Simulation summary

Formula & Space group & Theory & Absorption cross section per particle volume (C_abs/V) for a small sphere immersed in water, 400 to 700 nm [μm²/μm³] & Absorption cross section per particle volume (C_abs/V) for a small sphere immersed in water, 700 to 1350 nm [μm²/μm³] \\
\hline
Nb2RhTe4 & C2/m & r2SCAN meta-GGA & 12 & 5.6 \\
Mg2GaAl9 & P4/mmm & r2SCAN meta-GGA & 3.0 & 1.2 \\